DFT results

## Al3InP4 (P-43m), substitutional Pt on the In site (Pt(In)), ordered alloy, chemical potentials referenced to the elemental phases
rev-vdW-DF2 with HSE06 band edges results
remark: not checked against measurements
formation energy with the Fermi level at midgap: 1.62 eV
equilibrium charge state for a mid-gap Fermi level: 0.00 e

## Al3YN4 (Cm), substitutional Sr on the Al site (Sr(Al)), ordered compound, not a random alloy, Wyckoff site 2a, 4 × N at d_avg = 1.96 Å, Δμi = 0 for every element i (relative to the pure element)
HSE06 hybrid DFT results
remark: a lower state may be missing; not checked against measurements
formation energy with the Fermi level at midgap: 2.17 eV
equilibrium charge state for a mid-gap Fermi level: -1 e
formation energy E_f of the defect with charge +1 for a Fermi level at the top of the valence band: 3.49 eV
formation energy E_f of the defect with charge 0 for a Fermi level at the top of the valence band: 3.55 eV
formation energy E_f of the defect with charge -1 for a Fermi level at the top of the valence band: 4.04 eV